Simulation summary

Formula	System	Functional	Remark	Lower bound on log10 of the ratio of the uptake rate on H-terminated Si to that on SiO2 at 150 °C	Lower bound on log10 of the ratio of the uptake rate on H-terminated Si to that on SiO2 at 250 °C	Upper bound on log10 of the ratio of the uptake rate on H-terminated Si to that on SiO2 at 150 °C	Upper bound on log10 of the ratio of the uptake rate on H-terminated Si to that on SiO2 at 250 °C
Si(100)-(2×1) with H-Si-Si-H dimers versus OH-terminated amorphous SiO2 (4.1 groups/nm²)	initial uptake of bis(cyclopentadienyl)dihydridomolybdenum with no inhibitor, 10 Pa precursor partial pressure	transition-state theory on HSE06-D3(BJ)//r²SCAN+rVV10 (no better than guessing on published processes)	r2SCAN+rVV10 missed its lab check on sticking probabilities; first steps on ideal surfaces, not a film's selectivity; one patch of a glass that a learned potential made; the limits are for a further step that takes 1 s or no time; the slab has a lower form; this approach missed its lab check on selectivity; uptake on H-terminated Si is rough; uptake on SiO2 may be too high	-14.8	-7.7	-6.8	-5.6